DFT results

[r²SCAN+rVV10] otherwise unpassivated GaN(11-20) surface, reaction Cl* + H* → HCl(g) (recombinative desorption) at two bonded surface atoms (Ga-Cl and N-H), 1.14 nm² simulation cell (remark: other bonds change too; the saddle covers only part of the step): d(Cl–H) at the TS (bond formed) = 1.31 angstrom, transition-state interatomic distance of the N–H bond broken in the reaction = 2.22 angstrom, transition-state interatomic distance of the Ga–Cl bond broken in the reaction = 2.63 angstrom, lower bound on the TS imaginary frequency = 47 cm⁻¹
[r²SCAN+rVV10] otherwise bare Si(001)-2×1 surface with rebonded SB-type steps, reaction Cl* + H* → HCl(g) (recombinative desorption) at the two atoms of the upper terrace's last dimer (Ge-Cl and Ge-H), 4.73 nm² simulation cell (remark: a structure isn't fully relaxed; the saddle may be that of another motion; the steps were kept buckled, though a level form with spins is lower in some methods): d(Cl–H) at the TS (bond formed) = 1.29 angstrom, transition-state interatomic distance of the Ge–H bond broken in the reaction = 3.61 angstrom, transition-state interatomic distance of the Ge–Cl bond broken in the reaction = 2.92 angstrom, lower bound on the TS imaginary frequency = 95 cm⁻¹